Computed values

Calculations on Be3Ga4Si3B2N12 (Pc) with a calculation of effective masses (r2SCAN on HSE06's structure, without spin-orbit coupling) yield an abs(E$_c$↑ − E$_c$↓) of 0.00 eV, a splitting between the lowest and next conduction bands at the conduction band minimum of 0.57 eV, a closest approach in energy of the top valence band to the next lower band around the VBM of 0.00 eV, a hole effective mass in the lightest direction of 1.77 m_0, an effective hole mass m$_h$* along the direction of largest mass of 2.62 m_0 and a splitting between the spin-up and spin-down valence band maxima of 0.00 eV.
Calculations on BIBO (BIBO) with a calculation of effective masses (r2SCAN on HSE06's structure, without spin-orbit coupling) yield an abs(E$_c$↑ − E$_c$↓) of 0.00 eV, a splitting between the lowest and next conduction bands at the conduction band minimum of 1.70 eV, a closest approach in energy of the top valence band to the next lower band around the VBM of 0.44 eV, a hole effective mass in the lightest direction of 1.20 m_0, an effective hole mass m$_h$* along the direction of largest mass of 34.99 m_0 and a splitting between the spin-up and spin-down valence band maxima of 0.00 eV.
With a calculation of effective masses (r2SCAN on HSE06's structure, without spin-orbit coupling), we obtain for B1 strontium monoxide an abs(E$_c$↑ − E$_c$↓) of 0.00 eV, a splitting between the lowest and next conduction bands at the conduction band minimum of 4.72 eV, a closest approach in energy of the top valence band to the next lower band around the VBM of 0.00 eV, a hole effective mass in the lightest direction of 1.40 m_0, an effective hole mass m$_h$* along the direction of largest mass of 1.40 m_0 and a splitting between the spin-up and spin-down valence band maxima of 0.00 eV.
With a calculation of effective masses (r2SCAN on HSE06's structure, without spin-orbit coupling), we obtain for 9R-carborundum an abs(E$_c$↑ − E$_c$↓) of 0.00 eV, a splitting between the lowest and next conduction bands at the conduction band minimum of 1.21 eV, a closest approach in energy of the top valence band to the next lower band around the VBM of 0.00 eV, a hole effective mass in the lightest direction of 0.97 m_0, an effective hole mass m$_h$* along the direction of largest mass of 1.44 m_0 and a splitting between the spin-up and spin-down valence band maxima of 0.00 eV. Experiment gives SiC (α, P63mc) a hole mass of 1 m_e (weighted average).